r2SCAN gives InPd6Cr (P4/mmm) a density of states within about 0.4 eV of the Fermi level of 0.891 states/eV per atom and a largest spin moment on one atom of 3.510 μB.
TM predicts that Ta2Ru3Co3 (P4mm) has a density of states within about 0.4 eV of the Fermi level of 1.086 states/eV per atom.
r²SCAN+SOC predicts that AlCu2Hf (P6_3/mmc) has a density of states within about 0.4 eV of the Fermi level of 0.335 states/eV per atom.
AM05 predicts that a neutral Au vacancy in CuAuCaGe2 (I-4m2) (25-atom cell) has a density of states within about 0.4 eV of the Fermi level of 0.374 states/eV per atom.